{"compound": "MgTe2O5(001)/Sr3SiO5(100) junction", "method": "r2SCAN+rVV10", "work of separation W_sep [J m⁻²]": 1.53, "shortest nearest-neighbor distance across the interface [Å]": 1.91, "interface dipole [eV]": 1.37}
{"compound": "R-3m CdCl2(0001) on Ibam Ba2ZnSb2(110)", "method": "r2SCAN+rVV10 with HSE06 band edges", "valence band offset (CdCl2 relative to Ba2ZnSb2) [eV]": -4.46, "conduction band offset (CdCl2 relative to Ba2ZnSb2) [eV]": -0.21}
{"compound": "interface of Ba0.5Pb0.5Zr0.25Sn0.75O3 with LaLuO3, coherently strained to (001)-oriented Ba0.5Pb0.5Zr0.25Sn0.75O3", "method": "a dielectric-dependent hybrid+SOC", "remark": "this method failed a lab check: barrier for electrons", "conduction band offset (LaLuO3 relative to Ba0.5Pb0.5Zr0.25Sn0.75O3) [eV]": 2.683}
{"compound": "LaRu2(111)/BeO(0001)A stack", "method": "r2SCAN+rVV10 with HSE06 band edges", "remark": "this method failed a lab check: a barrier's change between two metals on one substrate", "E_c − E_F at the interface [eV]": 4.83, "E_F − E_v at the interface [eV]": 4.76}
{"compound": "BaPd(010)/Y5Si3(10-10) junction", "method": "r2SCAN+rVV10", "work of separation W_sep [J m⁻²]": 1.36, "shortest nearest-neighbor distance across the interface [Å]": 2.85, "contact potential across the interface [eV]": -0.87}
{"compound": "Pna21 BiInO3(010) on Pbcn CaB2O4(001)", "method": "r2SCAN+rVV10 with HSE06 band edges", "valence band offset (BiInO3 relative to CaB2O4) [eV]": 1.21}
{"compound": "Fd-3m YIr2(110) on C2/m SrBi2O4(100)", "method": "r2SCAN+rVV10 with HSE06 band edges", "remark": "this method failed a lab check: a barrier's change between two metals on one substrate", "E_c − E_F at the interface [eV]": 0.51, "E_F − E_v at the interface [eV]": 3.03}
{"compound": "interface of KTa0.75Nb0.25O3 with Y0.5Bi0.5Al0.25Sc0.75O3, coherently strained to (001)-oriented Y0.5Bi0.5Al0.25Sc0.75O3", "method": "a dielectric-dependent hybrid+SOC", "valence band offset (KTa0.75Nb0.25O3 relative to Y0.5Bi0.5Al0.25Sc0.75O3) [eV]": -1.171, "computed bandgap of KTa0.75Nb0.25O3 [eV]": 3.533, "computed bandgap of Y0.5Bi0.5Al0.25Sc0.75O3 [eV]": 4.065}
{"compound": "interface between NbSi2 and CdSe(0001)", "method": "r2SCAN with HSE06 band edges", "remark": "this method failed a lab check: a barrier's change between two contacts on one III–V crystal; this method failed a lab check: a barrier's change between two nitrides or other such compounds on Si or Ge", "E_c − E_F at the interface [eV]": -0.28, "E_F − E_v at the interface [eV]": 1.69}
{"compound": "P-3m1 PtSe2(0001) on Pm-3m NbRh3(100)", "method": "r2SCAN+rVV10", "work of separation W_sep [J m⁻²]": 2.15, "shortest nearest-neighbor distance across the interface [Å]": 2.35, "contact potential across the interface [eV]": 0.08}
{"compound": "HfTiO4 on 4H-SiC", "method": "DFT (r2SCAN)", "remark": "a learned potential made the glass", "insulator density [g/cm^3]": 6.182, "insulator ε_∞": 4.397}
{"compound": "Pt3Cu on amorphous HfO2", "method": "r2SCAN with HSE06 band edges", "remark": "a learned potential made the glass; doubtful", "E_F − E_v at the interface [eV]": 2.972}
{"compound": "interface between Hf5Si3 and InAs(100)", "method": "r2SCAN with HSE06 band edges", "remark": "this method failed its lab check", "E_c − E_F at the interface [eV]": -0.27, "E_F − E_v at the interface [eV]": 0.52}
{"compound": "Ti(0001)/Ag3PSe4(010) junction", "method": "r2SCAN+rVV10", "shortest nearest-neighbor distance across the interface [Å]": 2.34, "interface dipole [eV]": -0.77}
{"compound": "interface between Pd(001) and bismite-type Bi2O3(−101)", "method": "r2SCAN+rVV10", "remark": "this method failed a lab check: a work of adhesion's change between two substrates", "work of separation W_sep [J m⁻²]": 1.21, "work of adhesion W_ad (at most 2γ_metal) [J m⁻²]": 1.21, "equilibrium contact angle [deg]": 115}
{"compound": "2D heterostructure MoSSe/WSSe", "method": "HSE06 with r2SCAN's spin-orbit shift", "computed bandgap of WSSe [eV]": 1.904, "computed bandgap of MoSSe [eV]": 1.938}
{"compound": "Fm-3m CoSi2(110) on P21/c ZnAs2(100)", "method": "r2SCAN+rVV10 with HSE06 band edges", "remark": "this method failed a lab check: a barrier's change between two metals on one substrate", "E_c − E_F at the interface [eV]": 0.56, "E_F − E_v at the interface [eV]": 0.32}
{"compound": "Nb3Se4(10-10)/NiSb(0001) junction", "method": "r2SCAN+rVV10", "shortest nearest-neighbor distance across the interface [Å]": 2.37, "contact potential across the interface [eV]": -0.99}
{"compound": "interface of GaAs with Al0.875Ga0.125As0.875P0.0625Sb0.0625, coherently strained to (001)-oriented GaAs", "method": "HSE06+SOC", "conduction band offset (Al0.875Ga0.125As0.875P0.0625Sb0.0625 relative to GaAs) [eV]": 0.106, "valence band offset (GaAs relative to Al0.875Ga0.125As0.875P0.0625Sb0.0625) [eV]": 0.389, "computed bandgap of GaAs [eV]": 1.304, "computed bandgap of Al0.875Ga0.125As0.875P0.0625Sb0.0625 [eV]": 1.800}
{"compound": "interface between WGe2 and Ge(111)", "method": "DFT (r2SCAN)", "interfacial energy per unit area (γ_int) [J m⁻²]": 1.18}
{"compound": "R-3m Ba3Nb2O8(0001) on C2/m NiPS3(001)", "method": "r2SCAN+rVV10", "work of separation W_sep [J m⁻²]": 0.33, "shortest nearest-neighbor distance across the interface [Å]": 3.53, "interface dipole [eV]": -0.46}
{"compound": "ZnGeP2(100)/ZnGeAs2(100) junction, coincidence cell 3", "method": "r2SCAN+rVV10", "distance between the closest film and substrate atoms [Å]": 2.36}
{"compound": "Al0.5625Ga0.4375N/Al0.75Ga0.25N on Al0.75Ga0.25N(0001)", "method": "HSE06+SOC", "conduction band offset (Al0.75Ga0.25N relative to Al0.5625Ga0.4375N) [eV]": 0.274, "computed bandgap of Al0.5625Ga0.4375N [eV]": 4.505, "computed bandgap of Al0.75Ga0.25N [eV]": 4.920}
{"compound": "P6/mmm YB2(10-11) on P2/c InTaO4(010)", "method": "r2SCAN+rVV10", "remark": "this method failed a lab check: work of separation", "work of separation W_sep [J m⁻²]": 2.20}
{"compound": "interface between Y(0001) and rutile-type SnO2(100)", "method": "r2SCAN+rVV10", "remark": "the interface didn't stay intact", "film–substrate separation [Å]": -0.80}
{"compound": "MgS0.6875Se0.3125/Al0.4375Ga0.5625As on Ge(110)", "method": "HSE06+SOC", "valence band offset (MgS0.6875Se0.3125 relative to Al0.4375Ga0.5625As) [eV]": -2.142, "computed bandgap of MgS0.6875Se0.3125 [eV]": 3.992, "computed bandgap of Al0.4375Ga0.5625As [eV]": 1.923}
{"compound": "P63/mmc Cr2AlC(0001) on R-3m Sb(0001)", "method": "r2SCAN+rVV10", "work of separation W_sep [J m⁻²]": 2.03, "shortest nearest-neighbor distance across the interface [Å]": 2.56, "contact potential across the interface [eV]": 0.43}
{"compound": "RbBr(110)/tetragonal BaTiO3(110)", "method": "r2SCAN+rVV10 with HSE06 band edges", "valence band offset (RbBr relative to BaTiO3) [eV]": 0.25, "conduction band offset (RbBr relative to BaTiO3) [eV]": 2.32}
{"compound": "rhombohedral LaAlO3(11-20)/MgTe(11-20) junction", "method": "r2SCAN+rVV10", "work of separation W_sep [J m⁻²]": 0.95, "shortest nearest-neighbor distance across the interface [Å]": 1.91, "interface dipole [eV]": -0.39}
{"compound": "F-43m AlAs(110) on P-4m2 InGaP2(100) [zincblende (110)], fit 2", "method": "hybrid DFT (HSE06)", "remark": "not checked against measurements", "valence band offset (AlAs relative to InGaP2) [eV]": -0.17, "conduction band offset (AlAs relative to InGaP2) [eV]": 0.02}
{"compound": "CuAlS2(110)/SrSiO3(11-1) junction", "method": "r2SCAN+rVV10", "work of separation W_sep [J m⁻²]": 0.86, "shortest nearest-neighbor distance across the interface [Å]": 1.75, "interface dipole [eV]": 0.59}
{"compound": "largely disordered Re3Y deposited on HfO2, with 2 interfacial O atoms per nm²", "method": "DFT (r2SCAN)", "remark": "a learned potential made the glass; this method failed its lab check", "Φ_m,eff [eV]": 3.723}